First-principles data

amorphous multicomponent oxide with In, Ga and Zn cations in a mole ratio of 10:1:1, 6 Ga atoms, defect-free, quenched sample 5 by r²SCAN (remark: such values missed their lab check; a learned potential made the glass) -> absolute gallium-71 quadrupolar coupling C_Q averaged over all gallium atoms 16.3 MHz, average magnitude of C_Q(⁷¹Ga) for the 5 Ga atoms bonded to 4 O 16.1 MHz
amorphous multicomponent oxide with In, Ga and Zn cations in a mole ratio of 1:4:1, 48 Ga atoms, defect-free, quenched sample 8 by r²SCAN (remark: such values missed their lab check; a learned potential made the glass) -> absolute gallium-71 quadrupolar coupling C_Q averaged over all gallium atoms 16.4 MHz, average magnitude of C_Q(⁷¹Ga) for the 30 Ga atoms bonded to 4 O 15.8 MHz, average magnitude of C_Q(⁷¹Ga) for the 14 Ga atoms bonded to 5 O 16.0 MHz, average magnitude of C_Q(⁷¹Ga) for the 4 Ga atoms bonded to 6 O 23.1 MHz